{"formula": "Mn2Sr2O5", "sg": "Cmmm", "xc": "r²SCAN+U", "m*_h,b [m_e]": 0.28, "hole effective mass along [100] [m_e]": 1.4, "m_h* along c [m_e]": 8.7}
{"formula": "CuIr2Ta", "sg": "I4/mmm", "xc": "DFT-r2SCAN", "Re ε_r at 633 nm wavelength": 0.57, "imaginary dielectric function ε_2(633 nm)": 16}
{"formula": "Pt3Co", "sg": "P4/mmm", "xc": "DFT-r2SCAN", "size of the spin moment per cobalt atom with spin-orbit interaction included [μ_B]": 2.23, "net spin moment with SOC [μB per formula unit]": 2.89}
{"formula": "NiMnTa4", "sg": "I422", "xc": "DFT-r2SCAN", "bandwidth of hyperbolic dispersion [eV]": 0.00, "average interband ε₂ between 800 and 2500 nm": 53}